| Formula | Case | Functional | Remark | Result |
|---|---|---|---|---|
| clean TiN(100) | reaction MoOF4 → MoOF3* + F* at a full inhibitor layer of aniline (bound by aniline → C6H6N* + ½ H2; 4.5 per nm²), less one molecule per cell,, 1.78 nm² cell, gas at 10 Pa | transition-state theory on optB88-vdW//r²SCAN+rVV10 | not checked against measurements; from a constrained structure, not a true saddle; with estimated vibrations | log10 k_r (reverse reaction, k_r in s⁻¹) at 400 °C 4.5; log10 of the reactive sticking probability at 400 °C 0.0 |
| clean (0001) facet of Co | reaction Ru(tmm)(CO)3 → C7H5O3Ru* + H* (by C-H scission; Ru(tmm)(CO)3 = tricarbonyl(trimethylenemethane)ruthenium), 0.84 nm² cell, gas at 10 Pa | transition-state theory on optB88-vdW//r²SCAN+rVV10 | r2SCAN+rVV10 missed its lab check on sticking probabilities; with estimated vibrations | log10 k_r (reverse reaction, k_r in s⁻¹) at 250 °C 10.3; log10 of the reactive sticking probability at 250 °C 0.0 |
| amorphous Si3N4 with 4.3 NH2 and 4.3 NH per nm², carrying the product of N-H* + Mo(NMe2)4 → N-Mo(NMe2)3* + HNMe2 | reaction Mo(NMe2)3* + H2 → MoH(NMe2)2* + HNMe2, 1.16 nm² cell, gas at 10 Pa | transition-state theory on r²SCAN+rVV10 | not checked against measurements; a structure isn't fully relaxed; its edge-sharing tetrahedra may be unusually reactive; one patch of a glass that a learned potential made; the reference surface relaxed to a lower form; the slab has a lower form | log10 k_r (reverse reaction, k_r in s⁻¹) at 250 °C 9.7 |
| amorphous HfO2 with 6.7 OH per nm² | reaction [C6H6N]* + Hf(MeCp)2Me2 → Me* + [C6H6N]Hf(MeCp)2Me (Hf(MeCp)2Me2 = dimethylbis(methylcyclopentadienyl)hafnium) at a full inhibitor layer of aniline (bound by aniline + OH* → C6H6N* + H2O; 4.2 per nm²), 1.19 nm² cell, gas at 10 Pa | transition-state theory on HSE06-D3(BJ)//r²SCAN+rVV10 | not checked against measurements; a higher saddle may lie on the way; from a constrained structure, not a true saddle; one patch of a glass that a learned potential made; with estimated vibrations | log10 k_r (reverse reaction, k_r in s⁻¹) at 250 °C -9.4; log10 of the reactive sticking probability at 250 °C -22.4 |
| clean (110) facet of Mo | reaction MoCl5 → MoCl4* + Cl* at a full inhibitor layer of butanoic acid (bound by nPrCOOH → C4H7O* + O* + ½ H2; 3.9 per nm²), 1.54 nm² cell, gas at 10 Pa | transition-state theory on rev-vdW-DF2//r²SCAN+rVV10 | not checked against measurements; from a constrained structure, not a true saddle; other bonds change too; the inhibitors move aside, over an unknown barrier; the top may be a constrained point on the way into the layer; with estimated vibrations | log10 k_r (reverse reaction, k_r in s⁻¹) at 400 °C 10.9 |
| amorphous SiO2 with 4.1×10¹⁴ OH/cm² | reaction Ru(chd)(CO)3 → Ru(chd)(CO)2* + CO (Ru(chd)(CO)3 = tricarbonyl(1,3-cyclohexadiene)ruthenium) at a full inhibitor layer of (dimethylamino)trimethylsilane (bound by SiMe3(NMe2) + H* → SiC3H9* + C2H7N; 2.8 per nm²), less one molecule per cell,, 1.45 nm² cell, gas at 10 Pa | transition-state theory on optB88-vdW//r²SCAN+rVV10 | not checked against measurements; a product has no bond to the surface, and might desorb; one patch of a glass that a learned potential made; the slab has a lower form; with estimated vibrations | log10 k_r (reverse reaction, k_r in s⁻¹) at 250 °C 11.3; E_a for desorption of the gaseous product (Arrhenius, 250 °C) 0.23 eV; log10(k_des/s⁻¹) of the gaseous product at 250 °C 11.2 |
| clean C54-TiSi2(001) | reaction butanal → C4H7O* + H* (by C-H scission), 1.57 nm² cell, gas at 10 Pa | transition-state theory on rev-vdW-DF2//r²SCAN+rVV10 | this method missed its lab check on sticking probabilities; other bonds change too; the slab has a lower form | log10 k_r (reverse reaction, k_r in s⁻¹) at 250 °C 9.4; log10 of the reactive sticking probability at 250 °C 0.0 |
| clean (0001) facet of Ru | reaction Ru(EtCp)2 → C14H17Ru* + H* (by C-H scission; Ru(EtCp)2 = bis(ethylcyclopentadienyl)ruthenium) at a full inhibitor layer of N,N-dimethylaniline (bound by PhNMe2 → C8H10N* + ½ H2; 1.9 per nm²), less one molecule per cell,, 1.57 nm² cell, gas at 10 Pa | transition-state theory on rev-vdW-DF2//r²SCAN+rVV10 | not checked against measurements; from a constrained structure, not a true saddle; with estimated vibrations | log10 k_r (reverse reaction, k_r in s⁻¹) at 250 °C 6.8; log10 of the reactive sticking probability at 250 °C 0.0 |
| amorphous InGaZnO4 with 6.9 OH per nm² | reaction O-H* + HfCl4 → O-HfCl3* + HCl, 1.16 nm² cell, gas at 10 Pa | transition-state theory on HSE06-D3(BJ)//r²SCAN+rVV10 | r2SCAN+rVV10 missed its lab check on sticking probabilities; one patch of a glass that a learned potential made; the slab has a lower form | log10 k_r (reverse reaction, k_r in s⁻¹) at 250 °C 10.8; log10 of the reactive sticking probability at 250 °C 0.0 |
| bare W(110) | reaction HfCp(NMe2)3 → C11H22HfN3* + H* (by C-H scission; HfCp(NMe2)3 = (cyclopentadienyl)tris(dimethylamido)hafnium) at a full inhibitor layer of CF3COOH (bound by CF3COOH → C2OF3* + O* + ½ H2; 3.4 per nm²), 1.48 nm² cell, gas at 10 Pa | transition-state theory on optB88-vdW//r²SCAN+rVV10 | not checked against measurements; a product has no bond to the surface, and might desorb; with estimated vibrations | log10 k_r (reverse reaction, k_r in s⁻¹) at 250 °C 7.4 |
| amorphous Al2O3 with 7.2×10¹⁴ OH/cm² | reaction O-H* + MoO2Br2 → O-MoO2Br* + HBr, 1.11 nm² cell, gas at 10 Pa | transition-state theory on optB88-vdW//r²SCAN+rVV10 | r2SCAN+rVV10 missed its lab check on sticking probabilities; one patch of a glass that a learned potential made; other bonds change too; the slab has a lower form | log10 k_r (reverse reaction, k_r in s⁻¹) at 250 °C 8.1; log10 of the reactive sticking probability at 250 °C 0.0 |
| clean (111) facet of Cu | reaction [C5H7O2]* + Hf(NEtMe)4 → NEtMe* + [C5H7O2]Hf(NEtMe)3* (Hf(NEtMe)4 = tetrakis(ethylmethylamido)hafnium) at a full inhibitor layer of acetylacetone (enol) (bound by Hacac → C5H7O2* + ½ H2; 2.7 per nm²), less one molecule per cell,, 1.48 nm² cell, gas at 10 Pa | transition-state theory on r²SCAN+rVV10 | not checked against measurements; a product has no bond to the surface, and might desorb; from a constrained structure, not a true saddle; with estimated vibrations | log10 k_r (reverse reaction, k_r in s⁻¹) at 250 °C 3.8 |
| Co native oxide surface model: wurtzite CoO(0001), 5.7 OH/nm², all bridging | reaction MoCl5 → MoCl4* + Cl* at a full inhibitor layer of aniline (bound by aniline + OH* → C6H6N* + H2O; 3.6 per nm²), 1.40 nm² cell, gas at 10 Pa | transition-state theory on r²SCAN+rVV10 | not checked against measurements; from a constrained structure, not a true saddle; its electronic state is in doubt; other bonds change too; the rate leaves out the wait in a deeper state, so may be far too fast; the top may be a constrained point on the way into the layer; with estimated vibrations | log10 k_r (reverse reaction, k_r in s⁻¹) at 400 °C 1.7 |
| amorphous Ta2O5 with 4.7×10¹⁴ OH/cm² | reaction [C6H6N]* + MoCl5 → Cl* + [C6H6N]MoCl4* at a full inhibitor layer of aniline (bound by aniline + OH* → C6H6N* + H2O; 3.9 per nm²), 1.27 nm² cell, gas at 10 Pa | transition-state theory on rev-vdW-DF2//r²SCAN+rVV10 | not checked against measurements; from a constrained structure, not a true saddle; in the adsorbed product the ligand only bridges to the surface; one patch of a glass that a learned potential made; the slab has a lower form; the top may be a constrained point on the way into the layer; with estimated vibrations | log10 k_r (reverse reaction, k_r in s⁻¹) at 400 °C 11.1 |